Simulation summary

DFT-LDA run on Sn2Se3 in P-3m1 finished: volume = 26 Å³ per atom
PET-OMat-S+D3(BJ) (machine-learned potential) run on orthorhombic ZrGeS3Se in Cmc2_1, orthorhombic finished: volume = 22 Å³ per atom